Computed values

Compound  Space group  Case  Theory  Remark  Result
Y₄AlCl₅  No. 12  (0 1 0)-oriented surface, 7.5 Å film  DFT (PBEsol)  -  electronic density of states near the Fermi level (within about 0.2 eV) 0.577 states/eV per atom
Pt₂ZnGa₂  -  (100) film, about 14 Å thick (on the ordered crystal's own axes)  HISS  -  electronic density of states near the Fermi level (within about 0.2 eV) 0.283 states/eV per atom
SrScPt2Zn  I-4m2  -  DFT (PBEsol)  -  electronic density of states near the Fermi level (within about 0.2 eV) 0.493 states/eV per atom; Hill shear modulus 30.45 GPa; VRH-averaged elastic modulus E 82.44 GPa; C11 114.6 GPa; C12 73.52 GPa; C13 81.73 GPa
Co₃AgCu₂  No. 156  (112̄0)-oriented surface, 5.1 Å film  DFT (PBEsol)  -  electronic density of states near the Fermi level (within about 0.2 eV) 0.872 states/eV per atom; spin polarisation near the Fermi level -54.70 %; largest single-site spin moment (m_max) 1.867 μB
Au2Al  Fm-3m  (110) surface, 17.0 Å film  rev-vdW-DF2  -  electronic density of states near the Fermi level (within about 0.2 eV) 0.359 states/eV per atom
Hf2VS4Te2  C2/m  sheet, 2 layers  rVV10  doubtful  electronic density of states near the Fermi level (within about 0.2 eV) 0.508 states/eV per atom
IrCu  -  (110) film, about 8 Å thick ({110} on the underlying tetragonal axes)  DFT (r2SCAN)  -  electronic density of states near the Fermi level (within about 0.2 eV) 1.035 states/eV per atom
Li2NbF6  P-31m  -  r2SCAN+rVV10  -  electronic density of states near the Fermi level (within about 0.2 eV) 1.480 states/eV per atom